DFT (r2SCAN) predicts that LaSr2O3 [P-6m2] has a calculated band gap of 0.60 eV.